Computed values

| Crystal | Symmetry | Case | Method | Remark | Shortest Ti–N bond length at peak stress among bonds present in the unstrained crystal [Å] | Maximum Ti–N bond length at peak stress (bonds as defined in the unstrained crystal) [Å] |
|---|---|---|---|---|---|---|
| TiN | #225 | shear plane (110), shear direction [1-10], constant isotropic confining pressure 4 GPa, all other stresses relaxed, stress and strain zeroed after pressurization | DFT (r2SCAN) | past the first instability in r2SCAN | 1.98 | 2.41 |